DFT results

HSE06 predicts that a defect pair of a N-on-B antisite and a Mg atom occupying a B lattice site in h-BN (at the measured lattice, charge 0, spin 1/2, about C1 symmetry, nucleus: B with 3 N at 1.43 to 1.47 Å, 2.45 Å from the atom with the most spin) has a quadrupole coupling eQVzz/h of ¹¹B of 3.47 MHz, a field-gradient asymmetry η of 0.30, a net spin on the atom (in its Voronoi cell) of 0.006 electrons and a net s spin on the atom (in its PAW sphere) of -0.001 electrons.